First-principles data

- Al2Ca [Fd-3m], Vac_Ca–N_i pair: PBEsol + defect scattering theory (remark: not checked against measurements; a host atom left its site as it relaxed) residual resistivity in the dilute limit 20.2 μΩ cm per at.%
- CoSi2 [Fm-3m], Sb on Si's site near Si on Co's site: r²SCAN + defect scattering theory (remark: not checked against measurements; probably only metastable against splitting into two defects) residual resistivity in the dilute limit 8.80 μΩ cm per at.%
- RuAl [Pm-3m], Vac_Ru–O_i pair, in a hole beside the vacant site: LAK + defect scattering theory (remark: not checked against measurements) residual resistivity in the dilute limit 10.8 μΩ cm per at.%
- AuAl [P2_1/m], O at a vacancy of Au near Au on Al's site, replacing one 2e Al atom whose nearest neighbor is Au at 2.59 Å, cell with β = 92°: LAK + defect scattering theory (remark: not checked against measurements) residual resistivity in the dilute limit (averaged over directions) 25.8 μΩ cm per at.%
- Al2Lu [Fd-3m], Vac_Lu–O_i pair: PBEsol + defect scattering theory (remark: not checked against measurements) residual resistivity in the dilute limit 41.6 μΩ cm per at.%
- Al6Re [Cmcm], Vac_Al–N_i pair, vacancy on the 8g Al site, in a hole beside the vacant site: r²SCAN + defect scattering theory (remark: not checked against measurements; only the initial slope, as a whole at.% may add far less; may not be converged with the cell's size) residual resistivity in the dilute limit (averaged over directions) 90.7 μΩ cm per at.%, residual resistivity in the dilute limit (along a) 140 μΩ cm per at.%, residual resistivity in the dilute limit (along b) 72.0 μΩ cm per at.%, residual resistivity in the dilute limit (along c) 60.3 μΩ cm per at.%
- TiSi2 [Fddd], Vac_Si–C_i pair, a < b < c: LAK + defect scattering theory (remark: not checked against measurements) residual resistivity in the dilute limit (averaged over directions) 23.4 μΩ cm per at.%
- Al3Ti [I4/mmm], Vac_Al–C_i pair, vacant Al 2b site, D0_22 (TiAl3-type) lattice: LAK + defect scattering theory (remark: not checked against measurements; another form has nearly the same energy) residual resistivity in the dilute limit (averaged over directions) 13.3 μΩ cm per at.%